compound & space group & system & method & remark & result \\
\hline
cubic ScAgCd₂ intermetallic & No. 225 & using the ScAgZn₂ cell parameters & rSCAN & - & N(E) within ~0.2 eV of EF 0.340 states/eV per atom; ⟨vF⟩ 6.323 10⁵ m/s \\
orthorhombic V₂Sn₂CGe₃ & No. 25 & - & DFT-HSE06 & doubtful: the cell isn't fully relaxed & N(E) within ~0.2 eV of EF 0.429 states/eV per atom; electron spin polarization in an energy window around EF 2.09 %; maximum spin magnetic moment on a single atom 2.356 μB \\